Compound; Space group; Case; Functional; Remark; Result
the gas-phase reaction NbHCl4 → NbCl3 + HCl; -; -; transition-state theory on ωB97M(2)//ωB97M-V; "not checked against measurements; the products need a change of spin"; "log10 of the first-order rate coefficient at the high-pressure limit, in s⁻¹, at 200 °C -5.4; log10 of the first-order rate coefficient at the high-pressure limit, in s⁻¹, at 300 °C -2.0; log10 of the first-order rate coefficient at the high-pressure limit, in s⁻¹, at 400 °C 0.4"
HfO2; Pca21; Ta on Hf's site, in its lowest form at each charge; HSE; not checked against measurements; "(0/+1) donor level above the valence band 4.67 eV; ∂(ε(+1/0) − E_VBM)/∂P 10 meV/GPa; rate of change with pressure of E_C − E_T for the (+1/0) level -1 meV/GPa"
gallium monophosphide; F-43m; Si on Ga's site at the coherent twin boundary on (111), rotational twin, defect charge q = +1; r2SCAN (VASP); -; "Bader charge of Si at the site nearest the fault plane 1.8 e; minimum Si–P separation for the site nearest the fault plane 2.286 Å; Si off-site displacement (site nearest the fault plane) 0.00 Å; Bader charge on Si in the bulk-like region far from the fault 1.9 e; smallest silicon–phosphorus separation well away from the fault 2.284 Å; Si off-site displacement (far from the fault plane) 0.01 Å"
the reaction CH3* + O* → CH2* + OH* on Ru(10-15); -; -; harmonic transition-state theory on rev-vdW-DF2; this method missed its lab check on barriers; "log10 of the forward rate constant in s⁻¹ at 200 °C, per site at unit coverages -1.4; log10 of the forward rate constant in s⁻¹ at 300 °C, per site at unit coverages 1.0; log10 of the forward rate constant in s⁻¹ at 400 °C, per site at unit coverages 2.7; log10 of the backward rate constant in site⁻¹ s⁻¹ at 300 °C and unit coverages 3.3"
CH3C(C)NH2/Co(0001) adsorption system; -; -; rev-vdW-DF2; -; "net Bader charge of the adsorbate -0.53 e; ΔΦ_ads at an area of 0.85 nm² per adsorbate -1.10 eV; highest harmonic wavenumber of the adsorbate 3395 1/cm"
non-crystalline In–Ga–Zn oxide with [In]:[Ga]:[Zn] = 5:1:6; -; "O atom (bonded to 3 In and 1 Ga; 3.90 Å from the defect) at an O vacancy holding one H (charge +1; as H on metal; the missing O was bonded to 2 In and 2 Zn; nearest metals Zn at 2.2 Å, In at 2.2 Å, Zn at 2.6 Å, Zn at 2.6 Å and In at 2.7 Å)"; HSE06 on r2SCAN geometries; "such values missed their lab check; a learned potential made the glass"; ¹⁷O QCC (C_Q) 2.15 MHz
oxidative attack of CH3C(O)OOH on the Si–H bond of the SiGe model cluster Si(GeH3)F2-H in aqueous solution; -; 3 extra explicit H2O, [etchant] = 1 M, multistep oxidation pathway; r2SCAN-D4/SMD//B3LYP-D4; this method missed its lab check; "complexation free energy at 25 °C (reactant complex minus separated reactants) 25.2 kJ mol⁻¹; ΔG‡(TS1) vs. separated reactants (Si–O formation + H transfer, 25 °C) 21.7 kJ mol⁻¹; free energy of the adduct intermediate relative to the isolated reactants at 25 °C 22.5 kJ mol⁻¹; Gibbs free energy change from the separate reactants to transition state 2 (O–H bond formation, Si–H and O–O bond rupture, H transfer) at 25 °C 24.0 kJ mol⁻¹; ΔG(separated reactants → product complex) at 25 °C -437.3 kJ mol⁻¹"
gaseous HfCl(NH3); -; name: amminechlorohafnium; ωB97M-V//ωB97X-D3(BJ); "not checked against measurements; a ground state's spin is unsure; more diffuse functions might bind the anion more"; "EA_adiab 0.10 eV; vertical photodetachment energy of the anion 0.09 eV"
pristine rutile SnO2(110); -; etch step CHF3(g) → CF2 (near the surface, with no covalent bond to it) + F (on 1 Sn) + H (on 1 O) (CHF3 breaking its C-F bond), A_cell = 1.29 nm²; rev-vdW-DF2//r2SCAN+rVV10; "not checked against measurements; sensitive to the slab's thickness"; "ΔE‡ relative to the adsorbed reactants 0.71 eV; E(TS) − E(separated reactants) 0.15 eV; overall E_a (max. rise from any state to a later state) 0.71 eV"
H-saturated Si(100)-2×1 (two H per dimer, one on each Si); -; band of the antisymmetric Si-Cl stretch of Cl bonded to Si (2 modes per cell) at the reacting site after the step Si-H* + SiCl4 → Si-SiCl3* + HCl, 1.2 nm² per periodic cell; GGA-PBEsol; "not checked against measurements; the product may have lower forms"; I_IR per cell (E ⊥ surface) 3.8 km/mol
the gas-phase dissociative electron attachment e⁻ + Ru(CO)4(OH2) → Ru(CO)3(OH2)⁻ (as loosely held pieces) + CO; -; -; PBE0-D3(BJ)//ωB97X-D3(BJ); not checked against measurements; thermodynamic energy threshold E_thr at 0 K -0.11 eV
non-crystalline In–Ga–Zn oxide with [In]:[Ga]:[Zn] = 1:1:4; -; "O atom (bonded to 1 Ga and 3 Zn; 3.84 Å from the defect) at an O vacancy (charge +2; the missing O was bonded to 2 In and 2 Zn; nearest metals Zn at 2.4 Å, In at 2.4 Å, In at 2.4 Å, Zn at 2.9 Å and Zn at 3.4 Å)"; LAK on r2SCAN geometries; "such values missed their lab check; a learned potential made the glass"; ¹⁷O QCC (C_Q) -3.72 MHz
gas-phase dissociation Ir(Me-amd)(C2H4)⁻ → Ir(C2H4) + Me-amd⁻; -; Me-amd: N,N'-dimethylacetamidinato; ωB97M-V//ωB97X-D3(BJ); not checked against measurements; dissociation energy (T = 0 K) 2.88 eV
polar o-phase (Pca21) ZrO2 (111) film with 5 layers of metal ions and vacuum on both sides; -; polar axis along c, N-for-O substitution on the positive face and H⁺ adsorption on the negative face, 1 of each per 46 Å² cell; r2SCAN+rVV10; not checked against measurements; "(d_1,2 − d_bulk)/d_bulk for cation planes numbered from the +P face -1.1 %; (d_2,3 − d_bulk)/d_bulk for cation planes numbered from the +P face 0.1 %; (d_3,4 − d_bulk)/d_bulk for cation planes numbered from the +P face 0.2 %; (d_4,5 − d_bulk)/d_bulk for cation planes numbered from the +P face -0.4 %"
an adlayer of atomic I on Co/Si-terminated CoSi2(110); -; 1.21 nm² cell; rev-vdW-DF2; -; "Φ at 5.8 adsorbates per nm² 4.82 eV; average Bader charge per adsorbate at a coverage of 5.8 nm⁻² -0.27 e; Φ at 6.6 adsorbates per nm² 4.88 eV; average Bader charge per adsorbate at a coverage of 6.6 nm⁻² -0.26 e; Φ at 7.4 adsorbates per nm² 4.86 eV; average Bader charge per adsorbate at a coverage of 7.4 nm⁻² -0.26 e"
SiO2 on Si(001) (model 3); -; "Si atom (bonded to 4 Si at 2.34 to 2.35 Å; 2.6 Å from the defect's centre; 8.8 Å into the Si from the interface) at interstitial H (charge -1; 8.9 Å into the Si from the interface) in a stack"; PBEsol ΔSCF on HSE06 geometries; "atoms' shifts narrowly missed their lab check; one small model of the interface; the frozen core made Si's shifts 12% too large in test molecules"; "binding-energy shift of the Si 2p photoemission line from its mean position in the defect-free Si interior -0.51 eV; Si 2p core-level shift in the initial-state approximation, relative to the average for atoms inside the silicon in the absence of the defect -0.46 eV; core-hole relaxation contribution to the Si 2p photoelectron binding-energy shift, with zero at the mean line inside the defect-free silicon -0.05 eV"